According to r2SCAN, Bi on the S site (site 4 of 4) in wurtzite-kesterite ZnAg2SiS4 (sublattice concentration 1/16) has a total spin moment per cell of 1 μB and a largest local magnetic moment (spin contribution) of 0.241 μB.
According to HISS, Se on the S site in CrKS2O8 in P-3 (sublattice concentration 1/6) has a theoretical largest energy gap near the Fermi level of 6.169 eV, a theoretical energy gap between occupied and unoccupied states of 6.169 eV, a total spin moment per cell of 9 μB and a largest local magnetic moment (spin contribution) of 2.609 μB.
At the Stillinger-Weber (force field) level, Zn3S2Te in Imm2 (remark: without LO-TO splitting) shows a highest Γ-point phonon frequency of 445 1/cm.
At the HSE06 level, a neutral H interstitial defect in Bi2Sr3 in R-3c (30-atom cell, Bi-rich growth conditions) (remark: doubtful: it includes the strain energy of another functional's geometry) shows a ΔEf of 0.92 eV.
According to PBEsol, Co3NiPt4 in I4/mmm has a crystallographic density Dx of 16.34 g cm⁻³, a mean nearest-neighbor separation of 2.617 Å, a unit-cell edge length a of 5.333 Å, a unit cell dimension c of 7.258 Å, an average distance from Co to its 12 nearest neighbors of 2.634 Å and an average distance from Ni to its 12 nearest neighbors of 2.634 Å.
According to LDA, the neutral As self-interstitial in Ga6InAsSb6 in P1 (42-atom supercell) has a theoretical energy gap between occupied and unoccupied states of 0.000 eV.
According to HISS, a Cu8BaP4(100) slab in P-1 (thickness t = 15.1 Å) (remark: doubtful: it includes the strain energy of another functional's geometry) has a specific surface energy of 0.91 J m⁻².
At the r2SCAN level, a thin (101)-oriented layer of NiTi2 (slab thickness ca. 14 Å, Miller indices {310} in the underlying cubic lattice, Zr substitution at the outermost Ti positions) shows a work function φ of 3.09 eV.
At the r2SCAN level, a CdAuRbS2(001) slab in Pcca (thickness t = 3.5 Å) shows a specific surface energy of 0.31 J m⁻².
According to r²SCAN+SOC, Ni on the Pd site in PdPtCa2 in Fm-3m (sublattice concentration 1/8) has a density of states N(E) averaged over approximately EF ± 0.4 eV of 0.299 states/eV per atom.
At the r2SCAN level, a Pd2Pt3Fe4(001) slab in C2/m (thickness t = 15.3 Å) shows a specific surface energy of 2.06 J m⁻².
According to HSE06, Hf on the Ca site in CuCaO2 in P4/mmm (sublattice concentration 1/8) (remark: doubtful) has an energy of substitution of -2.31 eV.
At the PBEsol level, a neutral Fe monovacancy in Pt2FeTa in I4/mmm (36-atom supercell) shows a density of states N(E) averaged over approximately EF ± 0.4 eV of 0.598 states/eV per atom, a spin polarization around the Fermi energy of -40.39 %, a total spin moment per cell of 17.23 μB and a largest local magnetic moment (spin contribution) of 2.308 μB.
According to r2SCAN, a neutral B-on-Ni antisite defect in NiCr2B2 in P4/mbm (40-atom supercell) has a density of states N(E) averaged over approximately EF ± 0.4 eV of 0.680 states/eV per atom.
At the PBEsol level, Ni substituting for Cu (site 1 of 3) in Cu5In in Cmmm (1 in 30) shows an energy of substitution of -0.19 eV.
According to DD-r²SCANH, ordered Ba0.5Sr0.5TiSn2O6 in I4mm has a theoretical electronic band gap of 2.73 eV.
According to BEEF-vdW, an In2S(10-10) slab in P31m (thickness t = 11.4 Å) has a VBM depth below vacuum of 4.43 eV.
At the mBEEF level, a neutral Si-on-Rh antisite in SrRh4Si3 in P4/mmm (32-atom cell, from the pure elements) (remark: doubtful: it includes the strain energy of another functional's geometry) shows a ΔEf of 1.69 eV.
According to HISS, a neutral Ta monovacancy (site 1 of 3) in MoTa3Si2C6 in P3m1 (48-atom supercell) has a density of states N(E) averaged over approximately EF ± 0.4 eV of 0.300 states/eV per atom.
According to PBEsol, a thin (111)-oriented layer of Ga6FeY2 (thickness ≈ 15 Å, indices referred to the ordered cell, Zn substituted for the outermost Ga) has a work function φ of 3.69 eV.
According to HSEsol, Ba4SeTe3 in Cmmm has a theoretical electronic band gap of 2.28 eV.
According to SevenNet-l3i5 (machine-learned potential), a neutral Hf vacancy in AgInHfS4 in Imma (56-atom cell, from the pure elements) has a ΔEf of 7.22 eV.
According to r²SCAN+D3(BJ), As on the S site (6-fold site) in ordered Rb0.5K0.5AuS in Amm2 (sublattice concentration 1/8) has an energy of substitution of 1.77 eV.
At the r2SCAN level, FeZrScSiGe in Cm shows an E_f of -0.69 eV/atom.
At the r2SCAN level, a neutral Y-on-Mg antisite defect (next to 10 Mg and 2 Y) in SnYMg14 in P-6m2 (32-atom supercell) shows a density of states N(E) averaged over approximately EF ± 0.4 eV of 0.517 states/eV per atom.
According to HSE06, V substituting for Sc in YScO2 in R-3m (1 in 7) (remark: doubtful: the moment doesn't fit the electron count, so bands are partly filled on this k-mesh) has a theoretical energy gap between occupied and unoccupied states of 0.000 eV, a total spin moment per cell of 1.75 μB and a largest local magnetic moment (spin contribution) of 1.804 μB.
According to r2SCAN, Sn2Cu9Mg in C2/m has a density of states N(E) averaged over approximately EF ± 0.4 eV of 0.324 states/eV per atom.
At the HSE06 level, an ordered Ga0.5Al0.5Sb(100) slab in Pmn21 (thickness t = 8.7 Å) shows a mean nearest-neighbor separation of 2.637 Å, a slab thickness d between the centres of the outermost atoms of 7.038 Å and a separation of the closest pair of atoms of 2.614 Å.
According to r2SCAN, Cu on the Fe site (site 3 of 3) in Fe5Mn3 in R-3m (with 20% copper) (remark: doubtful) has a density of states N(E) averaged over approximately EF ± 0.4 eV of 0.798 states/eV per atom, a spin polarization around the Fermi energy of -34.49 %, a total spin moment per cell of 14.76 μB and a largest local magnetic moment (spin contribution) of 3.386 μB.
According to PBEsol, the (110) surface of PtAu3 in P4/mmm (8.1 Å film) has a density of states N(E) averaged over approximately EF ± 0.2 eV of 0.448 states/eV per atom.
At the r2SCAN level, Bi substituting for Se (next to 1 Y) in Ba2YInSe5 in P21 (1 in 20) shows an energy of substitution of 3.56 eV.
According to PBEsol+SOC, Zn on the Co site in OsCoF6 in R-3 (sublattice concentration 1/4) (remark: doubtful: the moment doesn't fit the electron count, so bands are partly filled on this k-mesh) has a total spin moment per cell of 15.77 μB, a largest local magnetic moment (spin contribution) of 2.642 μB and a magnitude of the largest atomic orbital magnetic moment of 0.304 μB.